1. ordered Mg0.5Zn0.5S0.75Se0.25 [Amm2]: rSCAN E_f -1.3 eV per atom
2. ordered Hf3.5Zr0.5V3Fe3W2 [R3m]: PBEsol E_f -0.2 eV per atom
3. Mn2Co8Al3In3 [Pm]: PBEsol E_f -0.1 eV per atom
4. CaSn2O3 [Pnma]: SevenNet-0+D3(BJ) (machine-learned potential) E_f -2.0 eV per atom
5. RaSr3S4 [Cmmm]: PET-MAD-S 1.6 (machine-learned potential) E_f -2.4 eV per atom
6. KGeTe3 [P-1]: r²SCAN+rVV10 E_f -0.5 eV per atom
7. ordered InAl1.5Ga0.5NAs2 [P1]: PBEsol E_f -0.3 eV per atom
8. ordered MnPt5As0.5P0.5 [I4/mmm]: HSE06 (remark: doubtful: it includes the strain energy of another functional's geometry) E_f -0.6 eV per atom